DFT results

## Cs2NaInF6 (space group Fm-3m)
HSE06 hybrid DFT results
D_calc: 4.753 g/cm³
mean nearest-neighbor separation: 2.340 Å
a-axis length: 8.977 Å
In-site bond length averaged over the 6 nearest neighbours: 2.092 Å
experiment: density 4.87 g/cm³ (K2NaCrF6 type, X-ray density), a = 8.905 Å (K2NaCrF6 type, Guinier powder X-ray diffraction)

## Co5PdAl6 (space group Cmmm)
r2SCAN meta-GGA results
D_calc: 6.558 g/cm³
mean nearest-neighbor separation: 2.447 Å
a-axis length: 4.057 Å
unit-cell parameter b: 12.18 Å
unit-cell parameter c: 5.771 Å
Pd-site bond length averaged over the 14 nearest neighbours: 2.686 Å

## ordered In0.5Ga0.5As (space group Pmm2)
GGA-PBEsol results
D_calc: 6.749 g/cm³
mean nearest-neighbor separation: 2.755 Å
a-axis length: 5.323 Å
unit-cell parameter b: 5.335 Å
unit-cell parameter c: 2.897 Å
As-site bond length averaged over the 6 nearest neighbours: 2.803 Å

## Pb3Mg2Se2Te3 (space group Immm)
r2SCAN meta-GGA results
D_calc: 6.816 g/cm³
mean nearest-neighbor separation: 2.931 Å
a-axis length: 4.233 Å
unit-cell parameter b: 6.354 Å
unit-cell parameter c: 21.94 Å
Mg-site bond length averaged over the 6 nearest neighbours: 2.958 Å

## Cs2Ba2AsSb (space group P4mm)
GGA-PBEsol results
D_calc: 4.356 g/cm³
unit-cell parameter c: 8.575 Å
Ba-site bond length averaged over the 4 nearest neighbours: 3.345 Å

## Ge4H11NO2Te (space group Pmn2_1)
r2SCAN+D3(BJ) results
D_calc: 2.777 g/cm³
mean nearest-neighbor separation: 1.535 Å
a-axis length: 8.233 Å
unit-cell parameter b: 10.81 Å
unit-cell parameter c: 6.387 Å
Ge-site bond length averaged over the 3 nearest neighbours: 1.745 Å

## Sb3AsSe3 (space group R-3m)
r2SCAN+D3(BJ) results
D_calc: 5.980 g/cm³
mean nearest-neighbor separation: 2.794 Å
a-axis length: 4.022 Å
unit-cell parameter c: 80.53 Å
average first-shell bond length around the Se site: 2.884 Å

## Na5CoSeO2 (space group P4/mmm)
GGA-PBEsol results
D_calc: 2.747 g/cm³
mean nearest-neighbor separation: 2.208 Å
a-axis length: 4.640 Å
unit-cell parameter c: 7.997 Å
Na-site bond length averaged over the 2 nearest neighbours: 2.318 Å

## FeNiCu2 (space group I-4m2)
GGA-PBEsol results
D_calc: 9.037 g/cm³
mean nearest-neighbor separation: 2.500 Å
a-axis length: 3.552 Å
unit-cell parameter c: 7.040 Å
Ni-site bond length averaged over the 12 nearest neighbours: 2.504 Å

## MnCo7 (space group Fm-3m), under biaxial strain of -1% in the (001) plane
GGA-PBEsol results
D_calc: 9.441 g/cm³
mean nearest-neighbor separation: 2.424 Å
d_min(Mn–first shell): 2.424 Å
maximum distance from Mn to its first-shell neighbors: 2.449 Å
strain perpendicular to the (001) plane: 1.064 %

## NbMo3 (space group Immm)
r2SCAN meta-GGA results
D_calc: 9.765 g/cm³
mean nearest-neighbor separation: 2.744 Å
a-axis length: 3.185 Å
unit-cell parameter b: 4.504 Å
unit-cell parameter c: 9.028 Å
Nb-site bond length averaged over the 14 nearest neighbours: 2.944 Å

## Al5N2P2As (space group I-4m2)
r2SCAN meta-GGA results
D_calc: 3.089 g/cm³
mean nearest-neighbor separation: 2.135 Å
a-axis length: 3.598 Å
unit-cell parameter c: 24.90 Å
As-site bond length averaged over the 4 nearest neighbours: 2.365 Å

## WCu3 (space group Immm)
r2SCAN meta-GGA results
D_calc: 12.38 g/cm³
mean nearest-neighbor separation: 2.536 Å
a-axis length: 4.145 Å
unit-cell parameter b: 4.146 Å
unit-cell parameter c: 5.844 Å
Cu-site bond length averaged over the 12 nearest neighbours: 2.666 Å

## MoCu3S4 (space group Imm2)
r2SCAN meta-GGA results
D_calc: 4.447 g/cm³
mean nearest-neighbor separation: 2.268 Å
a-axis length: 7.478 Å
unit-cell parameter b: 7.608 Å
unit-cell parameter c: 10.89 Å

## Gd3Cd7 (space group Cmmm)
GGA-PBEsol results
D_calc: 9.069 g/cm³
mean nearest-neighbor separation: 3.008 Å
a-axis length: 4.916 Å
unit-cell parameter b: 19.82 Å
unit-cell parameter c: 4.731 Å
Cd-site bond length averaged over the 12 nearest neighbours: 3.211 Å

## ordered Hf0.25Ti0.75S2 (space group C2/m)
r2SCAN meta-GGA results
D_calc: 4.040 g/cm³
mean nearest-neighbor separation: 2.396 Å
a-axis length: 11.11 Å
unit-cell parameter b: 6.988 Å
unit-cell parameter c: 6.124 Å
β angle of the conventional unit cell: 90.06 deg